First-principles data

formula	functional	remark	thermochemical threshold Eth(0 K) [eV]
reaction GeCl(OH)3(g) + e⁻ → GeCl(OH)2⁺(g) + OH(g) + 2e⁻	PBE0-D3(BJ)//ωB97X-D3(BJ)	not checked against measurements	12.19